Simulation summary

According to HISS, an O vacancy near the interface of monoclinic HfO2(001) on amorphous SiO2 (0.6 Å from interface 2 in a-SiO2, coordinated by 1 Hf and 1 Si) (remark: one site in one model; the same calculation in HSE06 missed its lab check) has an effective correlation energy U (charge 0) of 2.24 eV and an effective correlation energy U (charge -1) of 0.59 eV.
At the r2SCAN + a Boltzmann size-effect model level, YRh2Si2 in I4/mmm ((100) top surface, current in that plane and perpendicular to [010], single crystal with fully diffuse surfaces) (remark: not checked against measurements; its bulk resistivity comes from a calculation that missed its lab check) shows a square-wire resistivity at 295 K (5 nm wide) of 29.4 μΩ cm, a square-wire resistivity at 295 K (10 nm wide) of 20.5 μΩ cm and a square-wire resistivity at 295 K (20 nm wide) of 16.1 μΩ cm.
At the r2SCAN+rVV10 level, NO on a clean silicon (100) surface, p(2×2) reconstruction with asymmetric (buckled) dimers (molecularly adsorbed at 0.85 per nm²) (remark: some Bader basins are ill defined) shows a net Bader charge on the adsorbate of -2.36 e.
According to ωB97M-V/SMD//B3LYP-D4, Si(OH)F2–CH3 in an aqueous environment (reactant state, dash marks the bond to be attacked) has a Si-C Wiberg bond order (bond to the leaving group) of 0.84, an intrinsic atomic orbital charge on the central Si of 1.98 e, an intrinsic atomic orbital charge on the leaving C of -0.96 e, a HOMO energy of -12.235 eV and a LUMO energy (may be a diffuse state) of 0.772 eV.
At the HSE06 on r2SCAN geometries level, diamond (Fd-3m) with N on 1.56% of the C sites (2.8×10²¹ cm⁻³) (periodic array of neutral dopants, at the undoped r2SCAN lattice, site symmetry 3m, no spin-orbit coupling) (remark: not checked against measurements) shows a shift on doping of the lowest level into which the conduction band edge splits (minority spin) of -0.507 eV, a spectral weight of the lowest level into which the conduction band edge splits (minority spin) of 29 %, a shift on doping of the second-lowest level into which the conduction band edge splits (minority spin) of -0.086 eV, a spectral weight of the second-lowest level into which the conduction band edge splits (minority spin) of 49 %, a shift on doping of the third-lowest level into which the conduction band edge splits (minority spin) of 0.526 eV and a spectral weight of the third-lowest level into which the conduction band edge splits (minority spin) of 17 %.
At the HISS + one-dimensional multiphonon theory with HSE06 coupling level, a P dopant on an O site in α-quartz SiO2 (spin magnetic moments of 1 and 0 μB in charge states 0 and -1, respectively) (remark: depends on where the coupling is taken; such values missed their lab check badly, and real capture can be far faster) shows a direct multiphonon capture cross-section at 300 K (electron capture at charge 0) of 1.8e-23 cm².
At the r2SCAN+rVV10 level, MoCl5 adsorbed on β-Si3N4(0001) carrying 6.0 F atoms and 6.0 NH groups per square nanometre (molecularly adsorbed at 0.67 per nm²) shows a shortest bond from adsorbate Mo to surface F of 2.56 Å, a shortest hydrogen bond (N-H···Cl, from the surface's H to the acceptor) of 2.51 Å and a largest change in Mo-Cl bond length on adsorption of 0.081 Å.
According to ωB97X-D3(BJ), the transition state of the gas-phase silylation SiH(N(CH3)2)3 + SiH4 → CH3N(CH3)Si(N(CH3)2)(SiH3)N(CH3)CH3 + H2 (singlet pathway) has a magnitude of the imaginary frequency of 1418 cm-1, a Si-H distance (shorter additional bond between the two reactants) of 1.64 Å, a Si-H Mayer bond order (shorter additional bond between the two reactants) of 0.31, a Si-H distance (longer additional bond between the two reactants) of 2.95 Å, a Si-H Mayer bond order (longer additional bond between the two reactants) of 0.13 and a total Hirshfeld charge on the first reactant's atoms of 0.06 e.
At the PBE0-D3(BJ)/SMD//B3LYP-D4 level, the aqueous cleavage of the Si-O bond of Si(OH)3-OAl(OH)3⁻ (a cluster model of a silicate of Al) by water (helped by H3PO4) (3 further explicit waters, etchant at 1 mol/L, associative path) (remark: this method missed its lab check; in ωB97M-V/SMD it lies below a neighboring minimum, so is no barrier from that side; includes the metal's uptake of water; the metal may hold too few waters; forms with a further bridge, which can be much lower, were left out) shows a Gibbs energy of the second transition state relative to the separated reactants (H transfer, 25 °C) of 45.1 kJ/mol.
At the rev-vdW-DF2 level, the reaction CCHCHCHC* → CHCHCHC* + C* on Si-terminated hexagonal MoSi2(10-11) (remark: this method missed its lab check; the saddle has no imaginary mode on a rigid slab; the surface itself rearranges; the barrier may be too low, as DFT didn't follow the whole path) shows an activation barrier from the adsorbed reactant of 1.64 eV.
At the RPBE//rev-vdW-DF2 level, Ta(CH3C(CH2)CH3)Br4(ad) → TaBr4(ad) + CH3C(CH2)CH3(ad) on Al3Ta(110) (Al-terminated) shows an activation barrier from the adsorbed reactant of 0.15 eV.
According to scalar-relativistic Hartree-Fock, an isolated system of one neutral nickel atom and one neutral gold atom (lowest state found, classical two-body scattering using the repulsive portion of V(R), COM collision energy) (remark: not checked against measurements) has a momentum-transfer cross section (at 100 eV) of 4.58 Å², a momentum-transfer cross section (at 300 eV) of 2.87 Å², a momentum-transfer cross section (at 1000 eV) of 1.63 Å² and a momentum-transfer cross section (at 3000 eV) of 0.917 Å².
According to RPBE-D3//r2SCAN+rVV10, CF2 adsorbed on bare amorphous InGaZnO4 (coverage 0.86 per nm², reacted: split into CF (on Ga and O) and F (on Ga and Zn), 1 C-F bond opened) (remark: not checked against measurements; one small patch, and a learned potential made the glass; other products may be lower) has a reactive adsorption energy from the gas (negative if exothermic) of -3.23 eV.
At the harmonic transition-state theory on r2SCAN+rVV10//rev-vdW-DF2 level, the reaction Ta(cyclo[CCHCHCHCH])(Cp)* → Ta(Cp)* + cyclo[CCHCHCHCH]* on Si-terminated TaSi2(10-12) (remark: the same calculation in rev-vdW-DF2 missed its lab check on barriers) shows a log10 of the forward rate constant in s⁻¹ (200 °C) of 2.4, a log10 of the forward rate constant in s⁻¹ (300 °C) of 4.3, a log10 of the forward rate constant in s⁻¹ (400 °C) of 5.7 and a log10 of the backward rate constant in s⁻¹ (300 °C, per site at unit coverages) of 0.1.
According to optB88-vdW//rev-vdW-DF2, the reaction Al(CH3)3Cl* → Al(CH3)2Cl* + CH3* on Co(0001) (remark: the same calculation in rev-vdW-DF2 missed its lab check; a bond is so stretched that an adsorbate may be little more than its pieces; a reactant or product has no intact minimum; the top lies below the separated reactants or products) has an activation barrier from the adsorbed reactant of -0.01 eV.
According to r2SCAN+rVV10//rev-vdW-DF2, *CH3CC(O)CCHCHC + *O → *CH2CC(O)CCHCHC + *OH on Ir(111) (remark: not checked against measurements) has a reaction energy (each species adsorbed separately) of 0.08 eV.
At the scalar-relativistic ωB97M-V level, an isolated pair of neutral Sn and Bi atoms (lowest electronic state found, head-on collision, by centre-of-mass energy) (remark: not checked against measurements; lacks spin-orbit coupling, which matters here) shows a distance of closest approach (at 1 eV) of 2.107 Å, a distance of closest approach (at 3 eV) of 2.007 Å, a distance of closest approach (at 10 eV) of 1.814 Å, a distance of closest approach (at 30 eV) of 1.578 Å and a distance of closest approach (at 100 eV) of 1.295 Å.
According to LC-ωPBE-D3(BJ)/SMD//B3LYP-D4, the aqueous cleavage of the Si-O bond of SiF3-OSi(OH)3 (a cluster model of SiO2) by H2SO4 (3 further explicit waters, etchant at 1 mol/L, its parts already together, associative path) (remark: this method missed its lab check) has a Gibbs energy of the product complex relative to the separated reactants (25 °C) of 38.3 kJ/mol.
At the ωB97M(2)//PBE0-D3(BJ) level, the gas-phase reaction [Ca(Me-amd)2]2 → 2 Ca(Me-amd)2 (Me-amd: N,N'-dimethylacetamidinato) (remark: not checked against measurements) shows a dissociation enthalpy at 298 K of 181.8 kJ/mol.
At the hybrid DFT (HSE06) level, tetragonal (P42/nmc) ZrO2 with Sn on 3.12% of the cation sites (stress-free, one quasi-random Zr31SnO64 cell) (remark: not checked against measurements) shows a mean optical permittivity of 4.72.
According to ωB97M-V/SMD//B3LYP-D4, the aqueous cleavage of the Ge-O bond of GeF3-OGe(OH)3 (a cluster model of GeO2) by HF2⁻ (3 further explicit waters, etchant at 1 mol/L, associative path) (remark: this method missed its lab check; no saddle was found, so a constrained structure stands in for it; in ωB97M-V/SMD it lies below a neighboring minimum, so is no barrier from that side) has a Gibbs energy of the first transition state relative to the separated reactants (Ge-F forms and H transfer, 25 °C) of 12.8 kJ/mol.
According to rev-vdW-DF2, the reaction Rh(acac)3* → Rh(acac)2* + acac* on Rh(111) precovered with 2.5 CH3 per nm² (1.57 nm² cell, acac: acetylacetonate) (remark: this method missed its lab check on clean surfaces' barriers; the layer rearranges into a higher form than its reference, and a lower one may exist; the search may have missed a lower arrangement of the layer; DFT didn't follow the whole path; the saddle is mainly another motion than the bond's breaking; the clean surface's value is doubtful) has an energy of the transition state less that on the clean surface, both relative to the gas of 0.45 eV.
According to HSE06-D3(BJ)//r2SCAN+rVV10, the reaction O-H* + HfCp2Me2 → O-Hf(C5H5)2Me* + CH4 (HfCp2Me2 = bis(cyclopentadienyl)dimethylhafnium) at a full inhibitor layer of butanethiol (bound by BuSH + OH* → C4H9S* + H2O; 3.3 per nm²) on amorphous HfO2 with 6.7 OH/nm² (simulation cell cross-section 1.19 nm²) (remark: not checked against measurements; a surface atom is drawn up, over an unknown barrier; one patch of a glass that a learned potential made; the separated products may be too high) has a reaction energy (from the separated reactants to the separated products) of -0.69 eV.
According to LAK, NiHfSi in No. 62 (r2SCAN-optimized geometry with lattice parameters b < a < c) has a ballistic conductance per area (across the (001) plane) of 0.0557 ×10¹⁵ S/m², a ballistic conductance per area (across the (100) plane) of 0.0500 ×10¹⁵ S/m², a ballistic conductance per area (across the (010) plane) of 0.0693 ×10¹⁵ S/m², a ballistic conductance per area (across the (110) plane) of 0.0666 ×10¹⁵ S/m², a ballistic conductance per area (across the (101) plane) of 0.0561 ×10¹⁵ S/m² and a ballistic conductance per area (across the (011) plane) of 0.0672 ×10¹⁵ S/m².
At the DFT (r2SCAN) level, H_i in a-In-Ga-O (In:Ga = 1:5) (-1 charge state, H–Ga bond lengths 1.58 Å and 2.11 Å, shortest H···O distance 2.34 Å) (remark: a learned potential made the glass; this method's wavenumbers just missed their lab check) shows a highest harmonic wavenumber of H of 1892 cm-1 and a Bader charge of H of -0.47 e.
At the optB88-vdW//rev-vdW-DF2 level, Cu(111) with adsorbed BH3 (remark: the same calculation in rev-vdW-DF2 missed its lab check) shows an adsorption energy (negative if bound) of -1.28 eV.
At the DFT (r2SCAN) level, Sn on As's site in cubic BAs in F-43m shows a unpaired electrons (charge 0) of 1, a unpaired electrons (charge -1) of 0.0 and a local moment on the Sn atom (charge 0, in its PAW sphere) of 0.09 μB.
According to HSE06 ΔSCF, a Si atom (bonded to 1 H at 1.61 Å, 3 Si at 2.34 to 2.36 Å and 1 Ge at 2.61 Å; bonded to the added H; 4.4 Å into the Si0.75Ge0.25 from the interface) at interstitial H (charge -1; 3.4 Å into the Si0.75Ge0.25 from the interface) in a stack of SiO2 on strained Si0.75Ge0.25(001) lattice-matched in plane to Si (remark: atoms' shifts narrowly missed their lab check; one small model of the interface; the alloy is an ordered stand-in; the frozen core made Si's shifts 12% too large in test molecules) has a core-level Si 2p binding-energy shift (relative to the same atom without the defect) of -0.51 eV.
According to transition-state theory on optB88-vdW//r2SCAN+rVV10 (no better than guessing on published processes), the initial uptake of triethylaluminium after the inhibitor (dimethylamino)trimethylsilane (100 Pa; a layer with a one-molecule gap in each cell wherever it stays, which leaves SiOCH with none) on bare Cu(111) against SiOCH (modelled by methylated amorphous SiO2 with 2.8 Si-CH3 and 1.4 OH per nm²) (precursor supplied at 10 Pa) (remark: r2SCAN+rVV10 missed its lab check on sticking probabilities; first steps on ideal surfaces, not a film's selectivity; one patch of a glass that a learned potential made; the limits are for a further step that takes 1 s or no time; the slab may have a lower form; this approach missed its lab check on selectivity; uptake on Cu(111) may be too high) has a lower limit of log10 of the uptake rate on Cu(111) over that on SiOCH (150 °C) of -1.9, a lower limit of log10 of the uptake rate on Cu(111) over that on SiOCH (250 °C) of -2.5, a lower limit of log10 of the uptake rate on Cu(111) over that on SiOCH (350 °C) of -2.9, a upper limit of log10 of the uptake rate on Cu(111) over that on SiOCH (150 °C) of 0.0, a upper limit of log10 of the uptake rate on Cu(111) over that on SiOCH (250 °C) of 0.0 and a upper limit of log10 of the uptake rate on Cu(111) over that on SiOCH (350 °C) of 0.0.
At the ωB97M-V//ωB97X-D3(BJ) level, gaseous SO(OH) (name: hydroxooxosulfur) shows a S 3p share of the orbital emptied by vertical ionization of 56 %, a O 2p share of the orbital emptied by vertical ionization of 42 % and a root-mean-square radius of the orbital emptied by vertical ionization of 1.4 Å.
According to r2SCAN with HSE06 band edges, Ti at an interstitial site in monoclinic ZrO2 in No. 14 (remark: a lower state may be missing; a charge may not be stable) has a lowest stable charge of -2 e.
At the transition-state theory on r2SCAN+rVV10 level, the reaction [C4H7O]* + Ru(EtCp)2 → EtCp* + [C4H7O]Ru(EtCp)* (Ru(EtCp)2 = bis(ethylcyclopentadienyl)ruthenium) at a full inhibitor layer of butanal (bound by butanal → C4H7O* + ½ H2; 5.6 per nm²), less one molecule per cell, on TiN(100) (clean surface) (A = 1.78 nm², P = 10 Pa) (remark: not checked against measurements; from a constrained structure, not a true saddle; the final products' energy is unknown; with estimated vibrations) shows a log10 of the net rate per site in s⁻¹, ignoring competing reactions (150 °C) of -44.0, a log10 of the net rate per site in s⁻¹, ignoring competing reactions (250 °C) of -35.8 and a log10 of the net rate per site in s⁻¹, ignoring competing reactions (350 °C) of -30.2.